Calculated properties

Crystal; Symmetry; measured; Method; ΔEf [eV per atom]
cubic cesium silver indium chloride; -; -; LAK; -1.83
C54 TiSi2; Fddd; formation enthalpy = -0.62 eV/atom (298 K); BEEF-vdW; -0.53
rhombohedral NaYbS2; R-3m, rhombohedral; -; DFT-r2SCAN; -1.90
As2O5; P212121; formation enthalpy = -217.9 kcal/mol (291 K); rev-vdW-DF2; -1.16
tetragonal scheelite BVO; I41/a, tetragonal; -; DFT-PBE; -1.96
monoclinic copper(II) fluoride; -; formation enthalpy = -131.2 kcal/mol, or -1.896 eV/atom (298 K); SCAN; -1.88
alpha-anhydrous borax; P-1, triclinic; formation enthalpy = -3291 kJ/mol (triclinic, 298 K); revPBE; -2.25
monoclinic RbPb2Cl5; P21/c, monoclinic; -; DFT-PBEsol; -1.42
PtSe2; P-3m1; -; HSEsol; -0.51
monoclinic cobalt diphosphide; P21/c, monoclinic; -; AM05; -0.67
Eu2ZnGe2OS6; P-421m; -; BEEF-vdW; -1.27
monoclinic rhodium silicide; P21/c, monoclinic; RhSi (P213): formation enthalpy = -122.17 kJ/mol; vdW-DF3-opt2; -0.79